- amorphous HfO2 with 6.7 OH per nm², carrying the product of Mo(cht)(CO)3 → Mo(cht)(CO)2* + CO, reaction Mo(cht)(CO)2* + H2 → MoH(CO)2(cht·H)*, 1.19 nm² cell: HSE06-D3(BJ)//r²SCAN+rVV10 (remark: not checked against measurements; a barrierless path may exist; a lower path may exist; one patch of a glass that a learned potential made; the precursor's own reaction is doubtful; the reference surface relaxed to a lower form; the saddle may be that of another motion; the surface rearranged as it relaxed) activation barrier (from the adsorbed state) 1.54 eV, transition-state energy (relative to the separated reactants) 1.41 eV
- TiN(100) (clean surface), reaction CH3O3S* → CH3O2S* + O* at a full inhibitor layer of methanesulfonic acid (bound by MeSO3H → CH3SO3* + ½ H2; 5.6 per nm²), surface cell area 1.78 nm²: optB88-vdW//r²SCAN+rVV10 (remark: r2SCAN+rVV10 missed its lab check on layers' densities and losses) activation barrier 1.69 eV
- methylated amorphous SiO₂ with 2.8 × 10¹⁴ Si-CH₃/cm² and 1.4 × 10¹⁴ OH/cm² (SiOCH model), reaction O-H* + Co(iPr-amd)2 → O-Co(iPr-amd)* + HiPr-amd (Co(iPr-amd)2 = bis(N,N'-diisopropylacetamidinato)cobalt), surface cell area 1.45 nm²: r²SCAN+rVV10 (remark: this method missed its lab check on barriers; one patch of a glass that a learned potential made; the slab may have a lower form) activation barrier (from the adsorbed state) 0.20 eV, transition-state energy (relative to the separated reactants) -0.90 eV